We ran r2SCAN meta-GGA on BaZnAsF (P4/nmm) and found that its average electronic dielectric constant is 6.95.
When Ba2CrO5 (C2/m) is calculated with r2SCAN meta-GGA, the high-frequency dielectric constant is 3.82, the ionic contribution to the dielectric constant is 8.10, the index of refraction (n) is 1.96, the birefringence δ is 0.078, the below-bandgap Fresnel reflectance is 0.105 and the optical polarizability is 16.8 Å³ per formula unit.